Calculated properties

formula & system & functional & remark & result \\
\hline
otherwise H-covered Si(110) & band of the Si-H stretch of SiH bonded to two Cl and Si (one mode per cell) at the reacting site after the step SiH2Cl2(g) → SiHCl2* + H* (at two bonded surface atoms (bare Si and bare Si)), 1.3 nm² cell & r2SCAN+rVV10 & not checked against measurements; this method's intensities are noisy on Si and Ge, and weak ones by twofold or more; the product may have lower forms & infrared intensity (per cell, field normal to the surface) 0.0 km/mol \\
hydroxyl-terminated α-Al₂O₃(0001) (15.3 μ-OH/nm²) & band of the rock of CH3 bonded to O (2 modes per cell) at the reacting site after the step O-H* + Hf(MeCp)2Me(OMe) → O-Hf(MeCp)2(OMe)* + CH4, lateral cell size 1.4 nm² & PBEsol & not checked against measurements; the product may have lower forms & infrared intensity (per cell, field normal to the surface) 27 km/mol \\
low-cristobalite SiO₂(101) (single-silanol coverage: 4.9 nm⁻²) & band of the antisymmetric C-H stretch of CH3 bonded to C (12 modes per cell) at the reacting site after the step O-H* + Mo(NtBu)2(NMe2)2 → O-Mo(NtBu)2(NMe2)* + HNMe2, lateral cell size 1.6 nm² & r2SCAN+rVV10 & not checked against measurements; the product may have lower forms & infrared intensity (per cell, field normal to the surface) 46 km/mol \\
β-Si₃N₄(0001) (NH₂: 6.0 nm⁻², NH: 6.0 nm⁻²) & band of the N-H stretch of weakly hydrogen-bonded NH bonded to two Si (one mode per cell) at the reacting site before the step N-H* + SiMe2(NMe2)2 → N-SiMe2(NMe2)* + HNMe2, lateral cell size 1.5 nm² & PBEsol & not checked against measurements; rough, from few k-points & infrared intensity (per cell, summed over both in-plane directions) 430 km/mol \\
clean (0001) surface of ruthenium & band of the symmetric Ru-O stretch of O bonded to C and three Ru (mixed with the skeletal bend at Ru bonded to O and 9 Ru; motion of the slab's own bonds; one mode per cell) at the reacting site before the step OMe* + H* → MeOH (earlier: MeOH dissociates at a bond to H), lateral cell size 1.0 nm² & PBEsol & not checked against measurements & infrared intensity (per cell, field normal to the surface) 0.3 km/mol \\
pristine m-HfO₂(1̄11) surface & band of the symmetric Si-C stretch of CH3 bonded to Si (one mode per cell) at the reacting site after the step SiMe3(NMe2) → SiMe3* + NMe2*, lateral cell size 1.3 nm² & r2SCAN+rVV10 & not checked against measurements; the product may have lower forms & infrared intensity (per cell, field normal to the surface) 0.2 km/mol \\